Computed values

anatase TiO$_2$ supercell of 16 formula units with 1 B substituting for Ti and 1 F for O, lowest-energy configuration found, relaxed to zero stress, space group P1, parent anatase axes with a ≤ b, single domain at 0 K and constant strain by LDA (remark: the same calculation in r2SCAN+rVV10 missed its lab check; the cell is polar, so this may be a frozen ferroelectric's response) -> permittivity between fields of ±1 MV/cm (along a) 48.4, polarization induced by 1 MV/cm (along a, in the stiffer sense) 4.17 μC/cm², energy density stored at 1 MV/cm (along a, in the stiffer sense) 2.07 J/cm³, polarization induced by 1 MV/cm (along a, in the softer sense) 4.24 μC/cm², energy density stored at 1 MV/cm (along a, in the softer sense) 2.12 J/cm³
C in Fd$\bar{3}$m, C vacancy at the Lomer dislocation, Burgers vector 1/2⟨110⟩, line along ⟨110⟩, glide plane (001), core structure: 5/7 ring, one defect per 10.1 Å of line by HSE06 on r2SCAN geometries (remark: not checked against measurements; the crystal between the cell's cores is strongly sheared) -> most stable charge state (at the core, Fermi level at mid-gap) -1 e, most stable charge state (in the bulk, Fermi level at mid-gap) -1 e, transition level above the bulk valence band (+2/+1, at the core) 0.22 eV, transition level above the bulk valence band (+1/0, at the core) 0.51 eV, transition level above the bulk valence band (0/-1, at the core) 2.26 eV, transition level above the bulk valence band (-1/-2, at the core) 3.64 eV
clean Cu(100), O atom (in C5MoO5; bonded to C; one of 5 alike) of reacted Mo(CO)6 (split into C5MoO5 (on Cu) and CO (on Cu)), adsorbed at a surface density of 0.99 × 10¹⁴ per cm² by RPBE ΔSCF on r2SCAN+rVV10 geometries (remark: its lab check passed, but had no case like this; other products may be lower) -> core-level O 1s binding energy (from the Fermi level, calibrated to one measured line) 532.08 eV
a shorted capacitor of tetragonal (P4mm) PbZr0.5Ti0.5O3 (001) between Ir(001) electrodes, 17 cation planes thick, ending in (Zr,Ti)O2, ordered alloy, fcc Ir strained to fit the film, abrupt single-domain model by LDA on r2SCAN+rVV10 geometries (remark: the same calculation in HSE06 missed its lab check; carriers spilled into the film in r2SCAN+rVV10, so barriers and fields reflect a pinned band edge, not the interface) -> electron barrier (interface that the polarization points away from) 0.88 eV, electron barrier (interface that the polarization points toward) -0.17 eV, hole barrier (interface that the polarization points away from) 1.47 eV, hole barrier (interface that the polarization points toward) 2.53 eV
corundum (Al$_2$O$_3$), Ge–vacancy complex (GeAl–VO), net magnetization 0 μB (q = +3), 1 μB (q = +2), metastable geometry for q = +3 by DD-r2SCAN (remark: one charge is never the lowest (negative U); the pair isn't bound at some charges; such values missed their lab check) -> emission width at 0 K (electron capture at charge +3) 0.73 eV, emission width at 0 K (hole capture at charge +2) 0.71 eV
SiH$_2$Cl$_2$ on the CH$_3$O-modified TaSi$_2$(10$\bar{1}$2) slab (silicon termination, initial CH$_3$O surface density 7.9 per nm²), in-plane cell area 1.53 nm² by RPBE//rev-vdW-DF2 (remark: the same calculation in rev-vdW-DF2 missed its lab check on clean surfaces; the surface itself rearranges; the layer rearranges into a lower form than its reference; an adsorbed state may be short-lived; it may split as it lands; the layer has a lower arrangement that the search missed; the search may have missed a lower arrangement of the layer; may include a further rebuilding of the surface) -> adsorption energy (negative if bound) 0.20 eV
monoclinic HfO2(010) between Pt(111) electrodes, O atom (bonded to 4 Hf at 2.14 to 2.25 Å; 3.6 Å from the defect's centre; 4.2 Å into the monoclinic HfO2(010) from the electrode's outer plane) at F on O's site (2.4 Å into the monoclinic HfO2(010) from the electrode's outer plane) in a stack by r2SCAN ΔSCF (remark: atoms' shifts narrowly missed their lab check; one small model of the interface) -> core-level O 1s binding-energy shift (relative to the same atom without the defect) 0.18 eV
amorphous Ga-Zn-O with Ga:Zn = 5:1, O atom (bonded to 3 Ga and 1 Zn; 3.76 Å from the defect) at an O vacancy (charge +2; the missing O was bonded to 2 Ga and 1 Zn; nearest metals Ga at 1.8 Å, Zn at 2.4 Å, Ga at 2.5 Å, Ga at 3.2 Å and Ga at 3.5 Å) by LAK on r2SCAN geometries (remark: such values missed their lab check; a learned potential made the glass; the sign means little, as η is near 1) -> quadrupole coupling C_Q of ¹⁷O 1.82 MHz
amorphous In-Ga-O with In:Ga = 2:1, 12 O atoms (those within 4 Å of the defect) at an O vacancy (charge +2; the missing O was bonded to 2 In and 1 Ga; nearest metals In at 2.0 Å, In at 2.1 Å, Ga at 2.4 Å, In at 2.9 Å and Ga at 3.4 Å) by r2SCAN (remark: not checked against measurements; a learned potential made the glass; includes a lasting rearrangement of the glass; without the cell's charged background, about 0.2 eV higher per unit of positive charge) -> mean initial-state O 1s binding-energy shift (relative to the same atoms without the defect) 0.00 eV
N$_2$H$_4$* → NH$_2$NH* + H* step on an Ir(111) slab with 2.5 Me-amd per nm² already adsorbed, 1.61 nm² cell, Me-amd: N,N'-dimethylacetamidinate by optB88-vdW//rev-vdW-DF2 (remark: the same calculation in rev-vdW-DF2 missed its lab check on clean surfaces' barriers) -> activation barrier from the adsorbed reactant 0.81 eV, reverse activation barrier from the separately adsorbed products 0.90 eV
MoSi$_2$ in I4/mmm, suspended (101)-oriented film, 1.19 nm in thickness,, 12 atomic planes, both surfaces ending in Si 0.99 Å above the adjacent Mo plane as cut, ordered N overlayer adsorbed on the upper surface at a coverage of 7.4 atoms nm⁻² by r2SCAN (remark: this method missed its lab check on elements' work functions; partly reconstructed from the ideal cut) -> work function (mean of the top and bottom faces) 4.97 eV
vitreous Na$_2$Si$_2$O$_5$, one Ar atom, site of lowest insertion energy in one supercell, nearest atom of the unperturbed glass 2.82 Å from its center, tightest contact Ar–Na 2.89 Å by r2SCAN+rVV10 (remark: not checked against measurements; a learned potential made the glass) -> solution energy (from the free gas, negative if bound) -0.11 eV, zero-point correction to the solution energy 0.02 eV
H loss from adsorbed AlH(CH$_3$)$_2$ to give Al(CH$_3$)$_2$* and H* on the Al/Rh termination of RhAl(110) after preadsorption of 5.9 Cl atoms nm⁻², in-plane cell area 1.01 nm² by optB88-vdW//rev-vdW-DF2 (remark: the same calculation in rev-vdW-DF2 missed its lab check on clean surfaces' barriers; a bond is so stretched that an adsorbate may be little more than its pieces; the layer rearranges into a higher form than its reference, and a lower one may exist; it may split as it lands) -> activation barrier from the adsorbed reactant 0.06 eV
perovskite SrZrO3 with 1 Si for Zr in 8 formula units, stress-free, space group R-3, pseudocubic axes a ≤ b ≤ c by PBEsol on r2SCAN+rVV10 geometries (remark: not checked against measurements) -> mean Born effective charge of Si along a 4.76 e, mean Born effective charge of Si along b 4.76 e, mean Born effective charge of Si along c 4.76 e, mean Born effective charge of O along a -2.75 e, mean Born effective charge of O along b -2.75 e, mean Born effective charge of O along c -2.75 e
wurtzite AlN in P63mc, Mn on Al's site, charge 0, spin 2, about C3v symmetry, nucleus: Al with 4 N at 1.89 to 1.90 Å, 4.35 Å from the atom with the most spin, mean of 3 alike by PBEsol on HSE06 geometries -> quadrupole coupling eQVzz/h of ²⁷Al 1.52 MHz, net spin on the atom (in its Voronoi cell) 0.000 electrons
α-cristobalite SiO$_2$(101) with a single-silanol density of 4.9 nm⁻², reaction O-H* + Ge2H6 → O-GeH3* + GeH4 (first ligand exchange; GeH3 = germyl), in-plane supercell area of 1.63 nm² by HSE06-D3(BJ)//r2SCAN+rVV10 (remark: r2SCAN+rVV10 missed its lab check on barriers) -> activation barrier (from the adsorbed state) 1.95 eV, transition-state energy (relative to the separated reactants) 1.50 eV, reverse barrier (from the adsorbed products) 1.79 eV, overall barrier (largest rise from any state to a later one, desorption included) 1.95 eV
outdiffusion of atomic nitrogen at the nickel/silicon-terminated NiSi(010) surface, lattice setting b < a < c, 1.7 × 10¹⁴ N atoms/cm², initial state the most stable site at depth ≤ 2.15 Å, final state the most stable surface site by r2SCAN+rVV10 + harmonic transition-state theory on rescaled rev-vdW-DF2 geometries and vibrations (remark: not checked against measurements; a host atom moved far off its site; metastable, as a structure with a displaced host atom lies lower; a whole plane shifted sideways, so it may depend on the slab's size) -> log10 of the rate constant in s⁻¹ (200 °C) 11.8, log10 of the rate constant in s⁻¹ (300 °C) 12.0, log10 of the rate constant in s⁻¹ (400 °C) 12.1
tetragonal SrTiO3 in I4/mcm, Tc on Ti's site, net spin 3 μB at charge 0 and 2 μB at charge -1 by HISS (remark: depends on the cell's size; may include a distortion of the host itself; such values missed their lab check) -> relaxation energy (charge 0, from the geometry of charge -1) 0.86 eV, Huang Rhys factor (charge 0, from the geometry of charge -1) 18, effective phonon energy (charge 0, along the 0/-1 configuration coordinate) 38 meV, effective phonon energy (charge -1, along the 0/-1 configuration coordinate) 38 meV, emission width at 0 K (hole capture at charge -1) 0.53 eV
monoclinic HfO$_2$($\bar{1}$11) hydroxylated to 2.3 bridged and 2.3 terminal OH groups/nm², C atom (bonded to H, O and 2 C; one of 4 alike) of intact adsorbed Hf(OiPr)4, adsorbed at a surface density of 0.57 × 10¹⁴ per cm² by r2SCAN on r2SCAN+rVV10 geometries -> Bader charge of C (ground state) 0.59 e, Bader charge of C (with the core hole, counting its charge) -0.52 e, adsorbate's gain of Bader electrons with the core hole (which overstates the charge transfer) 0.13, range of the initial-state C 1s shifts over the like atoms (highest less lowest) 0.32 eV
amorphous In-Ga-Zn-O (In:Ga:Zn = 4:1:1), Zn atom (bonded to 4 O; 3.46 Å from the defect) at an O vacancy (charge +2; the missing O was bonded to 2 In, 1 Ga and 1 Zn; nearest metals Zn at 2.2 Å, Ga at 2.3 Å, In at 2.5 Å, In at 2.5 Å and Ga at 3.2 Å) by HSE06 on r2SCAN geometries (remark: such values missed their lab check; a learned potential made the glass; includes a lasting rearrangement of the glass) -> quadrupole coupling C_Q of ⁶⁷Zn -13.6 MHz
an O vacancy in amorphous Al-Sn-Zn oxide (Al:Sn:Zn = 1:2:4), mean over sites by r2SCAN (remark: a learned potential made the glass; not checked against measurements; the RPA puts such levels lower in energy) -> transition level below conduction band (+2/0) 0.06 eV, transition level below conduction band (+2/0, after any downhill hop at each charge) -0.05 eV, transition level below conduction band (+2/0, with both charges kept at one site) 0.14 eV
Al(CH$_3$)$_3$ on F-precovered (17.5 nm⁻²) Al-terminated γ-TiAl(110), in-plane cell area 1.37 nm² by rev-vdW-DF2 (remark: the surface itself rearranges; an adsorbed state may be short-lived; the layer has a lower arrangement that the search missed; the search may have missed a lower arrangement of the layer; may include a further rebuilding of the surface) -> longest Al-C bond length within the adsorbate 2.00 Å
amorphous Ga-Zn oxide (Ga:Zn = 1:5), O atom (bonded to 1 Ga and 3 Zn; 3.66 Å from the defect) at interstitial H (charge -1; as a hydroxyl; nearest metals Zn at 2.5 Å, Zn at 2.6 Å, Zn at 2.7 Å, Zn at 2.8 Å and Zn at 2.9 Å) by r2SCAN (remark: such values missed their lab check; a learned potential made the glass; metals trap two of the electrons, and in HSE06 such forms are almost never as stable as charge +1; includes a lasting rearrangement of the glass; the sign means little, as η is near 1) -> quadrupole coupling C_Q of ¹⁷O 3.27 MHz, field-gradient asymmetry η 0.95
cyclohexa-1,3-diene on Mo(110) pre-covered with C$_6$H$_6$ at 1.7 per nm², 1.75 nm² cell, chd: 1,3-cyclohexadiene by rev-vdW-DF2 (remark: this method missed its lab check on clean surfaces; the clean surface's cell may differ in width) -> change in adsorption energy from the clean surface (positive if weaker) 0.18 eV
LiRh3 in Imm2, (100) top surface, current in that plane and perpendicular to [001], single crystal with fully diffuse surfaces by r2SCAN + a Boltzmann size-effect model (remark: not checked against measurements; its bulk resistivity comes from a calculation that missed its lab check) -> square-wire resistivity at 295 K (5 nm wide) 34.8 μΩ cm, square-wire resistivity at 295 K (10 nm wide) 26.8 μΩ cm, square-wire resistivity at 295 K (20 nm wide) 22.6 μΩ cm
Ru(chd)(CO)3 adsorbed on Al/Ru-terminated RuAl(110), chd: 1,3-cyclohexadiene by optB88-vdW//rev-vdW-DF2 (remark: the same calculation in rev-vdW-DF2 missed its lab check) -> adsorption energy (negative if bound) -3.54 eV, formation energy (against Ru(s), CH4(g), H2O(g) and H2(g)) 8.15 eV
CH$_3$N(CH$_3$)CHC(CH$_3$)O adsorbed on η2-CuAl(001) terminated by Al and Cu (axes b < c < a) by r2SCAN+rVV10//rev-vdW-DF2 (remark: the same calculation in rev-vdW-DF2 missed its lab check) -> formation energy (against CH4(g), H2O(g), NH3(g) and H2(g)) 3.60 eV
V$_2$AlC in P6$_3$/mmc, Ni diffusion by exchange with a vacancy, substituting for Al, as a complex with a vacant Al site by r2SCAN (remark: not checked against measurements) -> solute-vacancy binding energy (positive if they attract) -0.12 eV
amorphous InGaZnO4 (cooled at 270 K/ps), O atom (bonded to 2 In and 2 Zn; 3.59 Å from the defect) at an O vacancy with one H 3.0 Å away (charge -1; as H on metal; the missing O was bonded to 1 In, 1 Ga and 1 Zn; the metals nearest to the vacant site are Zn at 1.6 Å, In at 2.0 Å, Ga at 2.5 Å, Zn at 3.1 Å and Zn at 3.5 Å) by LAK on r2SCAN geometries (remark: such values missed their lab check; a learned potential made the glass; it may ionize in a larger cell; metals trap two of the electrons, and in HSE06 such forms are almost never as stable as charge +1; includes a lasting rearrangement of the glass) -> quadrupole coupling C_Q of ¹⁷O 1.30 MHz
surface reaction Si$_3$H$_8$(a) → SiH$_3$SiH$_2$(a) + SiH$_3$(a) on Si-terminated NbSi$_2$(10$\bar{1}$2) with Br preadsorbed at 6.5 atoms nm⁻², in-plane cell area 1.53 nm² by r2SCAN+rVV10//rev-vdW-DF2 (remark: the same calculation in rev-vdW-DF2 missed its lab check on clean surfaces' barriers; the surface itself rearranges; the layer rearranges into a higher form than its reference, and a lower one may exist; an adsorbed state may be short-lived; only an estimate, as no saddle converged) -> reverse activation barrier from the separately adsorbed products 2.73 eV
HF/HCl-induced Si–O scission in Si(OSiH$_3$)$_2$(OH)-OH (a cluster mimicking SiO$_2$) in aqueous medium, 3 additional explicit water molecules, 1 M preassociated etchant, alternative associative pathway, not the lowest path found by ωB97M-V/C-PCM//B3LYP-D4 (remark: this method missed its lab check) -> Gibbs energy barrier at 25 °C (largest rise from the reactants or any minimum reached first) 63.7 kJ/mol
(001)-oriented monoclinic HfO$_2$ on amorphous SiO$_2$, Si atom (bonded to 3 O at 1.61 to 1.67 Å and 1 Si at 2.47 Å; 1.3 Å from the defect's centre; 5.0 Å into the amorphous SiO2 from the interface) at an O vacancy (charge 0; 4.9 Å into the amorphous SiO2 from the interface) in a stack by HSE06 ΔSCF (remark: atoms' shifts narrowly missed their lab check; one small model of the interface; the frozen core made Si's shifts 12% too large in test molecules) -> core-level Si 2p binding-energy shift (relative to the same atom without the defect) -0.52 eV